formula	symmetry	case	theory	remark	result
reaction SiH₃CH₃* → SiH₂CH₃* + H* on Si-terminated NiSi₂(111) precovered with 1.7 PF₃ per nm²	-	1.15 nm² cell	harmonic transition-state theory on RPBE//rev-vdW-DF2	-	log10 γ (reaction probability per gas-phase collision with the surface, no blocking by the layer, 300 °C) -13.8
corundum (Al₂O₃)	-	C_O–Ga_Al center, charge 0, spin 1, about C1 symmetry, nucleus: Al with 5 O at 1.83 to 2.06 Å and 1 C at 2.08 Å, 2.08 Å from the atom with the most spin	r2SCAN on HSE06 geometries	the isotropic part lacks core polarization	isotropic hyperfine parameter a for ²⁷Al 31.5 MHz; ²⁷Al dipolar hyperfine coupling b (A∥ = a_iso + 2b) 5.74 MHz
F-43m ZnTe containing 5.6×10²⁰ cm⁻³ of N_Te defects (3.12% of Te sites)	-	periodic array of neutral dopants, at the undoped r2SCAN+rVV10 lattice, no spin-orbit coupling	r²SCAN	not checked against measurements	doping-induced shift of the lowest level of the split conduction band edge -0.458 eV; spectral weight carried by the lowest level arising from the conduction-band-edge splitting 58 %; dopant-induced shift of the second-lowest CBM sublevel 0.257 eV; spectral weight of the second-lowest level of the split conduction band edge 34 %
hydroxylated TiO₂ (anatase) (001), 4.7 terminal OH/nm^2	-	reaction O-Ti(NMe2)3* + O3 → O-Ti(NMe2)2(NMeCH2-OOOH)* (oxidant's insertion; following O-H* + Ti(NMe2)4 → O-Ti(NMe2)3* + HNMe2; the grafted Ti is bonded to one O of the surface), 1.28 nm² cell	rev-vdW-DF2//r2SCAN+rVV10	not checked against measurements; an electron probably moves on adsorption; its electronic state is in doubt; one determinant describes ozone poorly; the starting surface has a lower form; the surface has already gained unpaired spins	Ea from the adsorbed state 0.15 eV; maximum uphill energy along the reaction pathway, from any state to any later one 0.15 eV
initially clean Rh(100) after adsorption of 20.9 Cl atoms per nm²	-	reaction HCl(g) → Cl(surface) + 1/2 H2(g), 1.15 nm² cell	RPBE//r2SCAN+rVV10	r2SCAN+rVV10 missed its lab check; a rebuilt layer, which a real surface needn't reach; r2SCAN+rVV10's magnetism here may be an artefact	mean energy change of the reaction on going from zero to this coverage 0.18 eV
ZB GaAs	-	Ga_As–Ga_As center, charge +1, spin 1/2, about Cs symmetry, nucleus: Ga with 5 Ga at 2.38 to 2.91 Å, part of the defect, 2.91 Å from the atom with the most spin	PBEsol on HSE06 geometries	the ground state is unsure	Voronoi spin population of the atom -0.002 electrons
near-interfacial V_O (F added) in Si₄O₅N₂/Si(001)	-	0.6 Å into the Si from interface 2	TASK	one site in one model; shallow levels aren't counted	stable charge state at the Si VBM 1 e; stable charge q with the Fermi energy at the bottom of the Si conduction band -1 e
pristine β-Si₃N₄(0001)	-	surface Si atom (bonded to 3 N, and to O of the adsorbate; 0.3 Å below the adsorbate-free surface's top heavy atom) beside reacted HCOOH (split into OH (on Si) and CHO (on N and Si)), coverage 0.67 per nm²	r2SCAN ΔSCF on r2SCAN+rVV10 geometries	its lab check passed, but had no case like this; the surface is metastable, as it has a lower form; other products may be lower	Si 2p3/2 binding energy (referenced to the vacuum level of the adsorbate-free surface, calibrated to one measured line) 107.09 eV; Si 2p3/2 BE shift from the substrate signal 0.28 eV; ΔBE_initial(Si 2p3/2) vs. substrate peak 0.11 eV; final-state component of the Si 2p3/2 CLS (referenced to the substrate line) 0.17 eV
the aqueous cleavage of the Ti-N bond of Ti(OH)3-NHTi(OH)3 (a cluster model of the oxidised surface of a nitride of Ti) by Cl⁻	-	3 further explicit waters, etchant at 1 mol/L, a path on which the metal first binds the new group	ωB97M-V/C-PCM//B3LYP-D4	this method missed its lab check; the change with temperature is unreliable; the metal has fewer neighbors than in many solids, so may react far more easily than its film; the metal may hold too few waters; ωB97M-V's barriers on metals are below measured ones; forms with a further bridge, which can be much lower, were left out	log10 of the reaction rate per bond in 1/s from the Eyring equation at 80 °C with 1 M etchant 8.5
3C-SiC	F-43m	P on Si's site next to interstitial H, 3C polytype, charge +1, spin 1/2, about C3v symmetry, nucleus: Si with 4 C at 1.86 to 1.92 Å, 2.66 Å from the atom with the most spin, mean of 3 alike	PBEsol on HSE06 geometries	this charge is never the stable one	Voronoi spin population of the atom 0.031 electrons
gas-phase ligand exchange Zr(N(CH3)2)4 + Zn(C2H5)2 → Zr(N(CH3)2)3(C2H5) + Zn(N(CH3)2)(C2H5)	-	-	ωB97M-V//ωB97X-D3(BJ)	not checked against measurements	H(products) − H(reactants) at 298 K 70.5 kJ mol⁻¹; molar Gibbs energy change on reaction at 100 °C and a pressure of 1 bar 66.0 kJ mol⁻¹; molar Gibbs energy change on reaction at 200 °C and a pressure of 1 bar 64.2 kJ mol⁻¹; molar Gibbs energy change on reaction at 300 °C and a pressure of 1 bar 62.3 kJ mol⁻¹; molar Gibbs energy change on reaction at 400 °C and a pressure of 1 bar 60.3 kJ mol⁻¹
reaction Al(C2H5)3* → Al(C2H5)2* + C2H5* on Al/Sc-terminated Al3Sc(111) precovered with 2.5 (MeCp) per nm²	-	2.03 nm² cell	harmonic transition-state theory on RPBE//rev-vdW-DF2	the surface itself rearranges; the layer rearranges into a higher form than its reference, and a lower one may exist; may include a further rebuilding of the surface; may be too fast, as any rise to the separated fragments isn't counted; the reactant is unbound in this method, so this means little	log10(k1/s⁻¹), forward step, T = 200 °C -12.3; log10(k1/s⁻¹), forward step, T = 300 °C -8.3; log10(k1/s⁻¹), forward step, T = 400 °C -5.5
TiSi₂	Fddd	Cd_Ti center, rich limits set by the pure elements or spontaneous vacancies, ignoring other compounds	RPBE on r2SCAN geometries	not checked against measurements	defect formation energy of dissolved Cd, Ti-rich chemical potentials, bulk Cd reference 4.01 eV; defect formation energy of dissolved Cd, Si-rich chemical potentials, bulk Cd reference 2.47 eV
aniline adsorbed on bare amorphous HfO2	-	coverage 0.84 per nm², intact	ωB97M-V//r2SCAN+rVV10	not checked against measurements; one small patch, and a learned potential made the glass	adsorption energy (negative if bound) -2.27 eV
hydrolytic transition state of the Ti-O bond of cluster TiF₃-OTi(OH)₃ (TiO₂ model) in water	-	3 further explicit waters, in pure water, hydrolysis; at this point: Ti-O breaks	B3LYP-D4/C-PCM	-	imaginary frequency magnitude 88 cm⁻¹
amorphous In-Ga-Zn-O (In:Ga:Zn = 1:4:1)	-	O atom (neighbours Ga at 1.91 Å (which has 5 O), Ga at 2.02 Å (4 O), In at 2.32 Å (6 O), In at 2.35 Å (6 O); 1.75 Å from the defect) at an O vacancy (charge +2; the missing O was bonded to 3 Ga; nearest metals Ga at 1.6 Å, Ga at 2.3 Å, Ga at 3.0 Å, Ga at 3.2 Å and Ga at 3.3 Å)	LAK with a full core hole on r2SCAN geometries	such values missed their lab check; a learned potential made the glass; includes a lasting rearrangement of the glass	change in oxygen K-edge X-ray absorption onset energy from that of the same atom without the defect -0.45 eV; E_centroid(with defect) − E_centroid(without defect) for the same atom's O K-edge absorption -0.09 eV
cubic diamond (C)	-	Be_C–Sn_C center, charge +1, spin 1/2, about Cs symmetry, nucleus: C with 3 C at 1.52 to 1.56 Å, 1 Be at 1.70 Å and 1 Sn at 2.25 Å, 3.11 Å from the atom with the most spin, mean of 2 alike	HSE	-	isotropic ¹³C hyperfine coupling constant 23.1 MHz; axial component b of the carbon-13 hyperfine tensor (A∥ = a + 2b) 9.91 MHz; Voronoi spin population of the atom 0.076 electrons; spin-up minus spin-down s occupation in the atom's PAW sphere 0.005 electrons; PAW-sphere p spin population of the atom 0.053 electrons
GaSb	F-43m	C substituting for Sb at the Ga core of a 90° Shockley partial, Burgers vector 1/6⟨112⟩, line along ⟨110⟩, glide plane (111), core structure: glide set, with the double-period reconstruction, one defect per 17.3 Å of line	HSE06 on r2SCAN geometries	not checked against measurements; includes the potential of a charged line, which depends on the cell; an electronic state is unsure	charge transition level ε(+1/-1) at the dislocation core, relative to the bulk VBM 0.35 eV
clean rutile-type GeO₂(110)	-	etch step *Ge + *OH + HCl(g) → *Ge-Cl + H2O(g) (HCl turning OH into H2O; once the site has reacted with 1 HCl), 1.07 nm² cell	r2SCAN+rVV10	not checked against measurements; sensitive to the slab's thickness	pre-reaction adsorption energy (negative = favorable) -0.59 eV; reaction energy from separated reactants to separated products 1.63 eV; reaction energy from separated reactants to separated products at the most favorable site found 0.64 eV; energy of the adsorbed products relative to the separated reactants -0.65 eV
gaseous Co(OC6H5)Cp	-	-	ωB97X-D3(BJ)	a ground state's spin is unsure	permanent electric dipole moment (μ) 2.99 D
MgAl₂O₄ spinel	-	Ruᵢ center	DD-RSH-CAM	-	dNN(Ru–O) at q = +5 1.87 Å; dNN(Ru–O) at q = +3 1.99 Å; dNN(Ru–O) at q = +2 2.05 Å; dNN(Ru–O) at q = +1 2.06 Å; dNN(Ru–O) at q = 0 2.04 Å; dNN(Ru–O) at q = -1 2.07 Å
layered hexagonal (held flat) GaN with Mg on 16.7% of the cation sites and Ge on 16.7% of the cation sites	-	stress-free, one quasi-random Ga32Mg8Ge8N48 cell	HSE06 on r2SCAN+rVV10 geometries	not checked against measurements	VBM position with the wurtzite VBM as zero, anion-aligned 0.22 eV; conduction band edge position relative to the wurtzite conduction band edge, aligned at the anions -0.04 eV
monoclinic ZrO2	P21/c	Hf on Zr's site next to La on Zr's site, charge 0, spin 1/2, about C1 symmetry, nucleus: La with 7 O at 2.25 to 2.45 Å, part of the defect, 2.38 Å from the atom with the most spin	HSE	a lower, rearranged state exists	Voronoi spin population of the atom 0.021 electrons; spin-up minus spin-down s occupation in the atom's PAW sphere 0.003 electrons; PAW-sphere p spin population of the atom 0.014 electrons; integrated d spin density inside the atomic PAW sphere 0.003 electrons; f-projected spin magnetization within the atom's PAW sphere 0.003 electrons
a single In adatom at an A step (with a square microfacet) of Ag(111)	-	-	r2SCAN+rVV10	-	minimum Ag distance at the step's foot 2.87 Å; Bader partial charge at the base of the step 0.34 e; magnitude of the Hirshfeld spin moment at the step's foot 0.00 μ_B